DFT results

crystal & space group & case & method & remark & result & measured \\
\hline
Ge1 Si1 Ti1 & #44 & - & r²SCAN & - & density of states within about 0.2 eV of the Fermi level 0.478 states/eV per atom; mean Fermi velocity 6.256 10⁵ m/s & - \\
C1 Si1 Ti2 & #31 & (100) surface, 7.5 Å film & PBE & - & density of states within about 0.2 eV of the Fermi level 0.485 states/eV per atom & - \\
Ga1 Mn1 Ni2 & #139 & - & LDA & - & density of states within about 0.2 eV of the Fermi level 0.447 states/eV per atom; mean Fermi velocity 4.602 10⁵ m/s; spin polarisation near the Fermi level 4.22 %; largest spin moment on one atom 3.419 μB & Ga1 Mn1 Ni2 (Fm-3m): ordered moment = 3.05 μB (for Mn, 220 K, powder neutron diffraction) \\
Mo1 S6 V1 W1 & #8 & sheet, 2 layers & r²SCAN+D3(BJ) & - & density of states within about 0.2 eV of the Fermi level 0.372 states/eV per atom & - \\
Hf1 Si4 V1 & #38 & - & PBE & - & density of states within about 0.2 eV of the Fermi level 0.610 states/eV per atom & - \\
ordered Ca0.25Sr0.75 & #221 & (111) surface, 6.8 Å film & PBE & doubtful & density of states within about 0.2 eV of the Fermi level 1.246 states/eV per atom & - \\
theta-Al2Cu & #140 & (101) surface, 9.4 Å film & LDA & - & density of states within about 0.2 eV of the Fermi level 0.385 states/eV per atom & - \\
Hf2CN & R-3m & (10-10) surface, 5.5 Å film & PW91 & - & density of states within about 0.2 eV of the Fermi level 0.528 states/eV per atom & - \\
O4 Ru1 W1 & #65 & (100) surface, 3.4 Å film & PW91 & - & density of states within about 0.2 eV of the Fermi level 1.028 states/eV per atom & - \\
Ge2 Si2 Ta1 W1 & #38 & (010) surface, 9.3 Å film & PBEsol & - & density of states within about 0.2 eV of the Fermi level 0.594 states/eV per atom & - \\
Si4 Ti1 V1 & #22 & (110) surface, 8.1 Å film & LDA & - & density of states within about 0.2 eV of the Fermi level 0.686 states/eV per atom & - \\
α-ZrSi & Pnma & - & PBE & - & density of states within about 0.2 eV of the Fermi level 0.257 states/eV per atom & - \\
dhcp La & - & (0001) surface, 6.1 Å film & AM05 & - & density of states within about 0.2 eV of the Fermi level 1.443 states/eV per atom & - \\
La1 Sb1 Te1 & - & (100) film, about 9 Å thick (on the ordered crystal's own axes), with P for the outermost Te & PBEsol & - & density of states within about 0.2 eV of the Fermi level 0.619 states/eV per atom & - \\
NaCl-type HfC & - & (001) surface, 13.9 Å film & PBEsol & - & density of states within about 0.2 eV of the Fermi level 0.129 states/eV per atom & - \\
CoNiAl2 & Pmma & (100) surface, 8.1 Å film & WC & - & density of states within about 0.2 eV of the Fermi level 0.467 states/eV per atom & - \\
Co2ZrGa Heusler alloy & - & (110) surface, 8.5 Å film & PBEsol & - & density of states within about 0.2 eV of the Fermi level 0.732 states/eV per atom; largest spin moment on one atom 0.000 μB & - \\
Al1 Ti1 & #187 & (11-20) surface, 4.3 Å film & r²SCAN & - & density of states within about 0.2 eV of the Fermi level 1.042 states/eV per atom & - \\
Fe2SSe & P21/m & - & rVV10 & doubtful & density of states within about 0.2 eV of the Fermi level 0.646 states/eV per atom & - \\
Ge1 S1 Te3 & #8 & sheet, 1 layer & LDA & - & density of states within about 0.2 eV of the Fermi level 0.307 states/eV per atom & - \\
Au1 Co1 Si2 & #31 & (100) surface, 10.5 Å film & PBE & - & density of states within about 0.2 eV of the Fermi level 0.520 states/eV per atom & - \\
Cu1 I2 O2 Sr2 & #139 & sheet, 1 layer & PBE+D3(BJ) & doubtful & density of states within about 0.2 eV of the Fermi level 0.140 states/eV per atom & - \\
TaC & - & (001) film, about 9 Å thick, with Zr for the outermost Ta & SCAN & - & density of states within about 0.2 eV of the Fermi level 0.234 states/eV per atom & - \\
B2 Mo1 & #194 & (10-10) surface, 10.1 Å film & PBEsol & - & density of states within about 0.2 eV of the Fermi level 0.304 states/eV per atom & - \\
H1 Ta1 V1 & #43 & (010) surface, 6.8 Å film & LDA & - & density of states within about 0.2 eV of the Fermi level 0.789 states/eV per atom & - \\
ordered W0.5Mo0.5 & #65 & (100) surface, 9.4 Å film & PBEsol & - & density of states within about 0.2 eV of the Fermi level 1.008 states/eV per atom & - \\
Cu1 Fe1 & #123 & (110) surface, 3.5 Å film & PBE & - & density of states within about 0.2 eV of the Fermi level 1.123 states/eV per atom; spin polarisation near the Fermi level -75.01 %; largest spin moment on one atom 2.925 μB & - \\
HfVGe & - & (001) film, about 7 Å thick (on the ordered crystal's own axes) & MS2 & - & density of states within about 0.2 eV of the Fermi level 0.737 states/eV per atom & - \\
Heusler MnCo2Si & Fm-3m & (110) surface, 3.9 Å film & PBE & - & density of states within about 0.2 eV of the Fermi level 0.871 states/eV per atom; spin polarisation near the Fermi level 11.51 %; largest spin moment on one atom 3.173 μB & - \\
In2 Pt1 Sr1 & #63 & (001) surface, 8.0 Å film & PBE & doubtful & density of states within about 0.2 eV of the Fermi level 0.800 states/eV per atom & - \\
ordered In0.5Ga0.5Te & #166 & - & PBEsol & - & density of states within about 0.2 eV of the Fermi level 0.424 states/eV per atom; mean Fermi velocity 9.277 10⁵ m/s & - \\
Sn2 Zr1 & #70 & (010) surface, 7.3 Å film & r²SCAN & - & density of states within about 0.2 eV of the Fermi level 0.474 states/eV per atom & - \\